DFT results

CaPbTi<sub>2</sub>O<sub>6</sub> [P4mm] was studied in DD-RSH-CAM+SOC, where its theoretical electronic band gap equals 4.1 eV.
Within PET-OMAD-S+D3(BJ) (machine-learned potential), CdMg3ZnS2Te3 [Cm] is found to have an average volume per atom of 27 Å3/atom.
Within r2SCAN, TiTaNb [I4mm] is found to have a density of electronic states g(E) within roughly 0.2 eV on either side of the Fermi level of 1.768 states/eV per atom, an avg. Fermi velocity v<sub>F</sub> of 3.248 10⁵ m/s, a Drude ħω_p (rms average over x, y and z) of 6.197 eV, an in-plane Drude plasma frequency of 6.667 eV, an ω<sub>p</sub> ∥ c of 5.129 eV and an orientation-averaged ρλ product of 5.030 10⁻¹⁶ Ω m².
Ba<sub>2</sub>SrIn<sub>2</sub>AsP<sub>3</sub> [Cm] was studied in rev-vdW-DF2, where its theoretical electronic band gap equals 0.3 eV.
Within HSE06, Cr<sub>2</sub>In [I4/mmm] (remark: without LO-TO splitting) is found to have a highest phonon wavenumber at q = 0 (without LO–TO splitting) of 398 cm-1.
BeAl2Te3Se [P1] (+3% uniaxial strain along [100]) was studied in PBEsol, where its wavenumber of the lowest-lying optical phonon at the Brillouin zone centre (negative if imaginary) equals 72.36 cm-1, its mean electronic dielectric constant ε<sub>∞</sub> equals 7.950 and its zero-frequency electronic refractive index (directional average) equals 2.820.
Within HSE06, Sn<sub>3</sub>SiGe<sub>4</sub> [Pm] is found to have a density of electronic states g(E) within roughly 0.4 eV on either side of the Fermi level of 0.029 states/eV per atom and a ΔH<sub>mix</sub> relative to SnGe (Pmna) and SiGe (Pmna) of 28.69 meV/atom.
Within r2SCAN+SOC, HfV<sub>3</sub>Ga<sub>2</sub>C<sub>2</sub> [P3m1] is found to have a theoretical electronic band gap of 0.0 eV.
LaScSe<sub>2</sub> [R3m] was studied in PBEsol, where its bulk modulus B equals 80 GPa.
Within PET-OMat-S (machine-learned potential), CoPt<sub>3</sub>Al<sub>4</sub> [R3] (at 3 GPa) is found to have an average volume per atom of 14 Å3/atom.
Within TPSS, Sr<sub>3</sub>BAsO<sub>3</sub> [P6<sub>3</sub>/mmc] is found to have a theoretical electronic band gap of 2.1 eV.
RbCrF6 [R-3] (-3.6% biaxial strain in the (0001) plane) was studied in GW (G0W0@r2SCAN), where its theoretical electronic band gap equals 3.1 eV.
ScAuAg<sub>2</sub> [P4mm] was studied in PBEsol, where its average volume per atom equals 18 Å3/atom.
BaCa<sub>2</sub>PAs [P4mm] was studied in SCAN, where its average volume per atom equals 36 Å3/atom.
Within optB88-vdW+U, SrCo<sub>2</sub>CuO<sub>4</sub> [P4/mmm] is found to have a density of electronic states g(E) within roughly 0.4 eV on either side of the Fermi level of 0.089 states/eV per atom, a spin polarization near the Fermi level of -33.75 % and a maximum atom-resolved spin moment of 2.728 Bohr magnetons.
Within HSE06, Ag<sub>2</sub>CdSiSe<sub>2</sub>Te<sub>2</sub> [C2] is found to have a theoretical electronic band gap of 1.3 eV.